Relaxed structures from a DFT study of a Ga vacancy near the interface of SiO2 on the polar faces of GaN

They can include metastable forms and reference structures, such as a clean host or a free molecule. Learned potentials proposed many of the starting structures, and made any amorphous part.

A periodic cell (Ga157H12N150O146Si66, charge +4, net moment 1 μB), relaxed in HSE06:
531
Lattice="11.0371 11.4701 0 -11.9201 11.4701 0 0.483 -0.349 25.1699" pbc="T T T"
N -3.029 7.213 0.517
N -9.179 8.864 0.452
N 2.294 8.86 0.452
N -3.465 18.692 0.526
N -6.889 11.126 0.612
N 4.592 11.129 0.609
N -2.103 4.194 0.716
N 3.223 5.746 0.713
N 0.114 6.485 0.724
N -6.074 8.026 0.699
N 5.41 8.034 0.69
N -2.539 15.669 0.712
N -5.672 16.366 0.75
N 2.78 17.217 0.726
N -0.324 17.966 0.735
N -0.778 9.569 0.834
N 5.8 16.364 0.767
N -1.213 21.046 0.846
N -1.167 1.204 0.921
N 1.006 3.478 0.857
N -3.762 10.361 0.854
N 7.715 10.371 0.868
N -10.034 11.943 0.858
N 1.432 11.931 0.882
N -1.609 12.67 0.914
N -4.725 13.407 0.898
N 6.751 13.412 0.92
N 0.569 14.949 0.863
N -7.814 14.202 0.967
N 3.665 14.208 0.99
Ga -1.232 7.741 1.244
Ga -7.409 9.362 1.217
Ga 4.068 9.367 1.206
Ga -3.47 5.443 1.267
Ga 1.875 7.07 1.253
Ga -4.285 8.557 1.321
Ga 7.194 8.566 1.323
Ga -10.449 10.103 1.315
Ga 1.015 10.092 1.327
Ga -8.204 12.363 1.343
Ga 3.271 12.366 1.339
Ga -3.909 16.916 1.255
Ga 1.442 18.548 1.263
Ga -1.667 19.218 1.256
Ga -2.505 2.444 1.443
Ga 2.76 4.007 1.422
Ga -0.361 4.747 1.362
Ga 4.995 6.219 1.351
Ga -5.164 11.594 1.373
Ga 6.307 11.601 1.385
Ga -2.946 13.912 1.426
Ga 2.321 15.482 1.441
Ga -0.796 16.221 1.358
Ga 4.552 17.689 1.375
Ga 0.562 1.715 1.501
Ga -2.028 10.899 1.486
Ga 9.453 10.908 1.493
Ga 0.115 13.186 1.506
Ga -6.043 14.665 1.508
Ga 5.435 14.67 1.541
N 1.895 7.057 3.241
N -1.232 7.783 3.239
N -7.389 9.326 3.227
N 4.088 9.333 3.219
N -0.335 4.73 3.328
N -3.422 5.502 3.265
N -6.495 6.266 3.322
N 4.985 6.27 3.302
N -4.292 8.542 3.279
N 7.192 8.55 3.298
N -10.455 10.081 3.29
N 1.017 10.078 3.288
N -5.169 11.6 3.341
N -8.245 12.368 3.334
N 3.235 12.374 3.337
N -0.77 16.203 3.326
N -3.858 16.979 3.268
N 1.46 18.528 3.258
N -1.668 19.257 3.269
N 0.581 1.686 3.43
N -2.526 2.444 3.404
N 2.764 3.987 3.364
N -2.063 10.854 3.416
N 9.419 10.861 3.426
N 6.309 11.606 3.359
N 0.14 13.16 3.43
N -2.969 13.916 3.388
N -6.052 14.668 3.428
N 2.326 15.461 3.382
N 5.427 14.671 3.46
Ga 3.21 5.783 3.915
Ga 0.117 6.534 3.88
Ga -2.974 7.268 3.922
Ga -6.064 8.058 3.911
Ga 5.403 8.063 3.891
Ga -9.129 8.826 3.925
Ga 2.344 8.824 3.91
Ga -0.742 9.545 3.929
Ga -3.845 10.32 3.949
Ga -6.933 11.087 3.939
Ga 4.54 11.095 3.945
Ga 1.47 11.855 3.949
Ga -2.539 15.712 3.937
Ga -5.613 16.472 3.94
Ga 2.777 17.252 3.945
Ga -0.31 17.998 3.885
Ga -3.414 18.742 3.924
Ga -1.175 21.032 3.93
Ga -1.189 1.183 4.025
Ga 0.998 3.483 3.986
Ga -2.107 4.247 3.959
Ga -5.164 5.01 3.977
Ga 7.639 10.339 3.954
Ga -10.009 11.859 3.957
Ga -1.633 12.645 4.007
Ga -4.73 13.376 3.988
Ga 6.753 13.385 4.013
Ga -7.837 14.158 3.973
Ga 3.641 14.159 3.998
Ga 0.562 14.953 3.99
N 1 3.466 5.932
N -2.108 4.24 5.923
N -5.173 5.009 5.934
N 3.23 5.774 5.869
N 0.131 6.533 5.86
N -2.97 7.278 5.893
N -6.05 8.05 5.895
N 5.416 8.058 5.886
N -9.127 8.832 5.906
N 2.349 8.834 5.881
N -0.731 9.558 5.887
N -3.842 10.322 5.913
N 7.649 10.347 5.937
N -6.927 11.092 5.913
N 4.551 11.1 5.925
N -10.026 11.861 5.931
N 1.461 11.855 5.914
N -4.741 13.388 5.936
N -7.836 14.167 5.935
N 0.563 14.939 5.933
N -2.536 15.708 5.907
N -5.621 16.468 5.904
N 2.791 17.238 5.904
N -0.298 17.989 5.882
N -1.168 21.048 5.901
N -1.629 12.633 5.965
N 9.852 12.634 5.991
N 6.747 13.397 5.965
N 3.641 14.17 5.965
N -3.411 18.754 5.957
Ga 2.764 4.004 6.506
Ga -0.331 4.751 6.492
Ga 4.98 6.268 6.52
Ga 1.905 7.044 6.473
Ga -1.207 7.794 6.51
Ga -4.285 8.547 6.546
Ga 7.157 8.588 6.491
Ga -7.353 9.316 6.546
Ga 4.096 9.326 6.537
Ga 1.011 10.085 6.542
Ga -2.064 10.814 6.512
Ga -5.157 11.596 6.536
Ga -8.256 12.367 6.516
Ga 3.211 12.37 6.54
Ga 0.16 13.143 6.536
Ga -2.975 13.91 6.51
Ga -6.06 14.679 6.521
Ga 5.424 14.696 6.546
Ga 2.316 15.471 6.545
Ga -0.763 16.198 6.512
Ga -3.875 16.935 6.507
Ga 1.482 18.511 6.502
Ga -1.596 19.279 6.467
Ga 0.594 1.682 6.562
Ga -3.421 5.514 6.574
Ga -6.489 6.276 6.56
Ga 9.43 10.832 6.557
Ga 6.312 11.617 6.551
Ga 8.514 13.922 6.553
Ga 0.58 21.56 6.558
N -0.336 4.743 8.44
N 1.941 7.049 8.411
N 2.753 4.026 8.453
N -3.438 5.507 8.546
N 5.007 6.26 8.494
N -1.213 7.802 8.471
N -4.275 8.552 8.521
N 7.188 8.584 8.548
N -7.333 9.319 8.536
N 4.125 9.324 8.527
N 1.015 10.092 8.529
N -2.042 10.804 8.468
N 9.454 10.8 8.546
N -5.143 11.606 8.504
N 6.331 11.609 8.528
N -8.257 12.372 8.478
N 3.211 12.371 8.512
N 0.176 13.138 8.505
N -2.99 13.92 8.453
N 8.514 13.9 8.508
N -6.061 14.698 8.488
N 5.418 14.698 8.509
N 2.282 15.487 8.507
N -0.78 16.18 8.476
N 4.546 17.739 8.544
N 1.49 18.518 8.455
N -1.622 19.283 8.478
N 0.611 1.682 8.562
N -3.887 16.96 8.553
N 0.565 21.56 8.561
Ga -3.396 18.757 8.702
Ga 0.164 6.541 8.973
Ga -1.636 12.624 8.963
Ga -7.863 14.197 9.018
Ga 3.62 14.201 9.039
Ga -0.283 17.975 8.983
Ga 1.003 3.528 9.085
Ga -2.089 4.232 9.102
Ga 3.226 5.784 9.133
Ga 5.433 8.017 9.12
Ga -9.119 8.82 9.09
Ga 2.324 8.8 9.105
Ga -3.796 10.333 9.134
Ga 7.679 10.372 9.139
Ga -6.913 11.136 9.091
Ga 4.555 11.132 9.093
Ga 9.844 12.624 9.087
Ga -4.747 13.406 9.092
Ga 6.737 13.421 9.122
Ga -2.536 15.67 9.094
Ga -2.957 7.284 9.174
Ga -6.002 8.023 9.185
Ga -0.732 9.542 9.171
Ga -9.978 11.863 9.158
Ga 1.464 11.857 9.191
Ga 0.546 14.914 9.166
Ga -5.668 16.445 9.205
Ga 5.84 16.462 9.22
Ga 2.786 17.237 9.17
Ga -1.162 21.006 9.263
N 0.237 6.554 10.844
N -1.651 12.615 10.844
N -0.207 17.948 10.847
N -7.94 14.221 10.907
N 3.56 14.238 10.935
N -2.091 4.218 11.04
O 7.774 10.559 11.032
N 9.885 12.613 11.039
N 0.952 3.548 11.102
N 3.257 5.789 11.066
N 5.244 7.935 11.101
N 2.353 8.813 11.064
N -9.074 8.86 11.061
N -3.728 10.364 11.089
N 4.572 11.149 11.117
N -6.928 11.163 11.084
N -4.779 13.42 11.056
N 6.715 13.423 11.081
N -2.553 15.635 11.06
N -2.958 7.273 11.154
N -5.981 8.046 11.218
N -0.69 9.486 11.22
N 0.459 14.881 11.206
N 5.79 16.435 11.245
N 2.794 17.239 11.162
N -9.954 11.917 11.259
N 1.5 11.862 11.267
N -5.726 16.385 11.267
N -1.112 20.946 11.335
Ga 0.582 1.737 11.401
Ga -7.299 9.358 11.447
Ga 4.081 9.375 11.448
Ga -0.368 4.893 11.576
Ga -1.933 10.884 11.646
Ga -2.956 13.768 11.607
Ga -0.807 16.285 11.574
Ga 1.51 18.534 11.589
Ga 2.749 4.028 11.748
Ga -1.127 7.61 11.654
Ga -5.105 11.61 11.675
Ga 6.362 11.652 11.709
Ga -8.146 12.519 11.725
Ga 3.294 12.515 11.661
Ga 0.004 13.018 11.703
Ga 8.522 13.917 11.651
Ga -6.234 14.511 11.696
Ga 5.306 14.606 11.674
Ga -3.434 5.458 11.752
Ga 1.9 7.011 11.756
Ga 9.505 10.869 11.836
Ga 2.273 15.439 11.798
Ga -4.188 8.617 11.868
Ga 1.069 10.029 11.9
Ga -10.323 10.119 11.913
Ga -4 16.421 11.935
Ga 4.895 6.213 12.018
Ga 4.52 17.748 11.982
Ga -0.903 19.161 12.139
O -0.844 6.077 13.037
N 8.159 8.214 12.979
H 0.627 19.075 12.992
O -0.919 11.836 13.143
O -1.272 17.484 13.079
O -7.051 13.527 13.191
O 4.479 13.519 13.176
H 2.751 3.963 13.277
H 1.747 6.9 13.275
H 2.293 15.336 13.33
O 6.329 11.165 13.432
O -5.256 11.345 13.421
O -2.912 13.509 13.396
O 8.472 13.642 13.416
O -3.279 5.321 13.537
N 7.294 8.425 13.605
O 1.388 9.673 13.645
O 9.612 11.224 13.6
O -3.699 16.841 13.601
O -4.092 8.961 13.652
O -9.982 9.896 13.666
O 4.848 6.406 13.818
O 4.324 17.851 13.796
Si -1.87 5.62 14.236
Si -2.06 12.413 14.221
Si -2.264 17.035 14.312
Si -4.389 10.384 14.373
Si 9.099 12.54 14.393
O -2.944 11.13 14.661
Si 4.523 13.939 14.744
Si -6.968 13.896 14.809
O 2.518 19.42 14.814
O 3.236 8.147 14.906
O -5.815 15.061 14.892
O 5.639 15.091 14.866
O -1.323 4.317 14.985
Si 2.246 9.428 14.96
Si -9.114 9.464 14.953
O -7.857 10.482 14.993
Si 6.484 11.474 14.961
O -1.726 15.699 14.983
Si 3.961 6.708 15.146
O 3.258 10.734 15.079
Si 3.437 18.109 15.124
O -1.89 6.877 15.25
O -0.784 1.748 15.296
O 2.832 5.544 15.308
O -8.4 14.452 15.291
O 2.409 16.837 15.305
O -2.263 18.286 15.319
O 7.873 12.08 15.388
O 3.117 14.262 15.428
O 5.12 12.526 15.507
O -1.326 13.131 15.46
O 1.003 3.579 15.691
O -5.315 10.286 15.703
O -6.568 12.639 15.713
O 0.573 14.894 15.72
Si -0.555 3.241 15.906
Si 2.514 4.08 15.931
O 5.809 10.315 15.873
O -4.141 5.87 15.993
Si -6.714 11.046 16
Si -1.002 14.631 15.974
Si 2.076 15.414 15.993
O -4.481 17.239 16.044
Si 4.386 11.05 16.154
Si -5.124 15.73 16.209
Si 6.33 15.822 16.162
O 1.415 9.39 16.315
O 1.053 21.028 16.289
Si -2.983 6.959 16.428
O -6.772 6.811 16.54
Si -3.37 18.355 16.506
O 4.821 6.796 16.552
O -3.337 8.521 16.674
O 8.178 8.452 16.688
O 7.435 14.792 16.701
O -4.013 14.708 16.76
O -1.036 9.862 16.904
O -1.461 21.3 16.861
O 5.128 15.938 17.238
O -6.297 15.909 17.302
O -1.146 3.28 17.429
O 2.678 4.16 17.505
Si -2.516 9.638 17.531
Si 9.006 9.579 17.537
O -7.194 10.787 17.511
O -1.563 14.783 17.492
Si 0.023 21.058 17.514
Si 0.42 9.543 17.561
O 3.912 11.042 17.643
O 2.202 15.53 17.567
O 8.061 10.871 17.72
O -3.411 10.967 17.723
O -2.387 6.437 17.833
Si 4.795 17.415 17.848
Si 5.291 5.928 17.875
O -2.757 17.888 17.913
Si -2.668 3.175 18.031
Si -3.085 14.631 18.101
O 0.074 19.638 18.304
O 0.454 8.145 18.382
O -10.612 10.804 18.514
O 0.898 10.771 18.525
O -4.887 6.394 18.659
O 6.642 6.405 18.678
O 8.085 13.245 18.769
Si 2.772 4.87 18.935
O 4.091 5.825 18.938
O -3.315 13.259 18.889
O 3.608 17.273 18.923
Si -3.348 5.944 19.047
O -2.171 9.159 19.038
Si -7.039 11.285 19.049
Si 7.549 11.742 18.998
Si 2.285 16.334 18.959
O -3.112 4.334 19.079
O 9.381 9.159 19.052
O 5.952 11.676 19.093
Si -3.923 11.772 19.052
O -3.546 15.801 19.128
Si -3.76 17.406 19.105
O 1.48 5.796 19.215
Si 4.385 11.36 19.191
O -5.51 11.769 19.199
O 0.994 17.276 19.172
O -7.948 12.606 19.276
O 3.622 12.734 19.514
Si 0.975 7.269 19.643
Si 0.54 18.771 19.596
O 2.912 3.639 19.941
O -7.455 10.034 20.013
O 2.4 15.165 20.044
O 4.002 10.053 20.069
Si -10.742 11.328 20.053
Si 0.722 11.32 20.055
O 1.829 19.497 20.235
O 1.635 1.392 20.28
O 2.248 8.039 20.272
O 8.133 11.065 20.349
O 1.171 12.863 20.275
Si -8.803 13.553 20.286
O -2.881 6.6 20.434
Si -2.073 10.069 20.382
Si 9.425 10.096 20.386
O -3.354 11.043 20.387
Si 2.612 13.621 20.427
O -0.814 11.077 20.454
O 10.679 11.1 20.483
O -3.313 18.079 20.488
O -0.249 7.064 20.698
O -0.691 18.611 20.657
Si -8.617 9.362 20.936
Si 2.828 9.368 20.98
O -9.816 10.441 21.024
O 1.646 10.464 21.058
Si -1.721 7.324 21.306
Si -2.145 18.837 21.32
O -1.981 8.914 21.488
O -2.447 20.419 21.505
O -7.974 13.652 21.665
O 3.35 13.721 21.854
O -6.567 11.522 22.34
O 4.916 11.586 22.317
O -8.245 8.93 22.461
O 3.219 8.951 22.5
O -1.854 6.725 22.825
Si -7.096 12.954 22.806
O -2.256 18.238 22.845
Si 4.345 12.975 22.868
O -5.752 8.965 23.419
O 5.717 8.98 23.404
O 4.94 4.512 23.489
O 1.12 7.635 23.532
O 4.5 16.005 23.491
O 0.688 19.12 23.531
O -1.709 2.231 23.639
O -0.42 4.585 23.557
O 2.339 5.045 23.561
O -5.894 13.728 23.579
O -2.132 13.711 23.632
O 5.547 13.741 23.64
O -0.856 16.073 23.558
O 1.891 16.513 23.578
O -3.12 4.418 23.66
O -4.52 6.568 23.672
O 6.972 6.579 23.661
O -3.55 15.901 23.653
O 1.118 1.185 23.751
O 4.272 6.934 23.815
O -3.161 8.636 23.84
Si 2.271 8.696 23.81
Ga -5.875 10.705 23.774
O -1.571 10.658 23.843
Ga 5.595 10.724 23.752
O -4.133 11.226 23.829
O 7.34 11.232 23.829
O 0.692 12.659 23.76
O 3.809 18.413 23.83
Si 1.858 20.17 23.784
Ga 0.769 5.883 23.926
Si -2.966 7.049 23.948
O 8.302 8.644 23.859
O -9.823 10.2 23.887
O 1.601 10.184 23.91
O 9.903 10.655 23.861
Ga 0.331 17.372 23.933
O 3.281 12.418 24.026
O -8.223 12.507 23.956
Ga -5.313 15.485 23.953
Ga 6.156 15.502 23.983
Si -3.396 18.53 23.952
Ga -0.626 0.898 24.108
Si -1.692 3.77 24.058
Si 3.785 5.399 24.081
Si -5.754 7.568 24.097
Si 5.736 7.579 24.083
Ga -1.061 12.368 24.102
Si -2.124 15.249 24.053
Si 3.338 16.873 24.095
Si -3.035 10.168 24.253
Si 8.436 10.177 24.266
Si -9.606 11.75 24.265
Si 1.856 11.725 24.296
H 1.493 3.069 25.005
H -0.343 9.346 24.989
H -4.267 13.021 25.043
H 1.064 14.542 25.011
H -0.787 20.817 25
H 7.205 13.036 25.065
H -7.249 13.867 25.122
H 4.26 13.889 25.148
